First-principles data

We ran DFT (PBEsol) on rhombohedral ordered Ta<sub>0.75</sub>Nb<sub>0.25</sub>C in R-3m and found that its E<sub>f</sub> is -0.68 eV/atom.